Calculated properties

When a vacant C site neighboring substitutional O on the C site in beta-carborundum (most stable geometry for each charge state) is calculated with HSE06 (remark: not checked against measurements), the trace of the relaxation volume tensor for q = +1, E$_{F}$ at the VBM is -2.5 Å^3, the ΔV$_{rel}$ (q = +1, E$_{F}$ = E$_{C}$) is -2.9 Å^3, the biaxial strain coefficient of the defect formation energy ((001) plane, tensile positive), lowest value over all orientations, charge state +1, Fermi energy at the valence-band edge is 10 meV/%, the biaxial strain coefficient of the defect formation energy ((001) plane, tensile positive), highest value over all orientations, charge state +1, Fermi energy at the valence-band edge is 68 meV/%, the rate of change of the formation energy with uniaxial-stress tensile strain along [110], q = +1, Fermi energy at the valence band edge, lowest value over orientations is -109 meV/% and the strain coefficient of the formation energy (tension positive) for uniaxial loading along [110] with free lateral relaxation, most positive over orientations, charge +1, Fermi level at E$_{V}$ is 180 meV/%. When S at an interstitial site in orthorhombic hafnium(IV) oxide (Pca2$_{1}$, No. 29) (at the global minimum of its migration energy profile) is calculated with HSE06 (remark: a rival form or path lies close; not checked against measurements), the trace of the relaxation volume tensor for q = -2, E$_{F}$ at the VBM is 18.9 Å^3 and the ΔV$_{rel}$ (q = -2, E$_{F}$ = E$_{C}$) is 16.1 Å^3. We ran HSE06 on interstitial C next to interstitial H in diamond cubic Si (Fd-3m) (in its lowest form at each charge) and found that its trace of the relaxation volume tensor for q = +1, E$_{F}$ at the VBM is 10.8 Å^3, its ΔV$_{rel}$ (q = +1, E$_{F}$ = E$_{C}$) is 8.0 Å^3, its biaxial strain coefficient of the defect formation energy ((001) plane, tensile positive), lowest value over all orientations, charge state +1, Fermi energy at the valence-band edge is -160 meV/%, its biaxial strain coefficient of the defect formation energy ((001) plane, tensile positive), highest value over all orientations, charge state +1, Fermi energy at the valence-band edge is 70 meV/%, its rate of change of the formation energy with uniaxial-stress tensile strain along [110], q = +1, Fermi energy at the valence band edge, lowest value over orientations is -83 meV/% and its strain coefficient of the formation energy (tension positive) for uniaxial loading along [110] with free lateral relaxation, most positive over orientations, charge +1, Fermi level at E$_{V}$ is 84 meV/%.